Crystal & Space group & Functional & Result & measured \\
\hline
Rb2NaRhF6 & Fm-3m, #225 & DFT-r2SCAN & mass density 4.50 g/cc; crystal binding energy relative to isolated atoms 3.99 eV per atom & density 4.42 g/cm³ (elpasolite, powder) \\
PbB2O3F2 & Pc, #7 & r²SCAN+rVV10 & magnetic moment 0.00 μB per atom & - \\